With optPBE-vdW, we obtain for monoclinic Zr3S3SeTe2 [Cm] (-1.5% equibiaxial strain in (001)) an E(ε) − E(0) of 5.243 meV atom⁻¹ and an average in-plane stress (tensile positive) of -2.009 GPa.

Calculations on cubic V3Cu [Pm-3n] with PBEsol (remark: without LO-TO splitting) yield a highest Γ-point phonon frequency of 290 cm⁻¹.

Calculations on cubic CoPd7 [Fm-3m] with HSE12 (remark: doubtful) yield a D(E) averaged from about 0.2 eV below to about 0.2 eV above EF of 0.382 states/eV per atom.

Calculations on orthorhombic NbMo2Si6 [C222] (biaxially strained by +2% in the (001) plane, cell otherwise fixed) with LDA yield a D(E) averaged from about 0.2 eV below to about 0.2 eV above EF of 0.297 states/eV per atom.

With HSE06, we obtain for orthorhombic BaCa2F6 [Immm] a calculated E_gap of 8.92 eV.

With r²SCAN, we obtain for orthorhombic ordered KVBr2.5Cl0.5 [Amm2] (remark: not the ground state) a magnetization M of 0.60 Bohr magnetons per atom.

Calculations on orthorhombic In4Ga2P3Bi3 [Pmm2] with PBEsol (remark: doubtful; metallic, and in good metals electrons carry most of the heat; the lattice part leaves out scattering by electrons, so may be too high) yield a mean κ_lat (T = 300 K) of 1.163 W m⁻¹ K⁻¹ and an average lattice thermal conductivity of the isotopically pure crystal at 300 K of 1.168 W m⁻¹ K⁻¹.

With r²SCAN, we obtain for A15 V3Au [Pm-3n] (on the lattice of V3Ga) an avg. NN distance rNN of 2.447 Å and an average of the 12 shortest interatomic distances from the Au site of 2.657 Å.

As measured, BeSe (F-43m) has a band gap of 4.0 eV. Calculations on tetragonal beryllium selenide (BeSe) [P4/nmm] with HSE06+D3 yield a calculated E_gap of 3.58 eV.

Calculations on tetragonal NbGa3 [I4/mmm] (uniaxial [001] strain of +1.6%) with BEEF-vdW yield a calculated E_gap of 0.00 eV.

With PBEsol, we obtain for monoclinic Al4NP2As [Cm] a frequency of the lowest Γ-point optical mode (negative values denote imaginary frequencies) of 88.16 cm⁻¹.

With PBEsol, we obtain for tetragonal BeMgGeTe4 [I-4] a harmonic mean of the directional hole effective masses of 0.254 m_0, a Hill shear modulus of 16.97 GPa, an isotropic Young's modulus in the Voigt–Reuss–Hill (VRH) scheme of 43.49 GPa, a stiffness matrix element C11 of 45.96 GPa and a stiffness matrix element C12 of 21.23 GPa.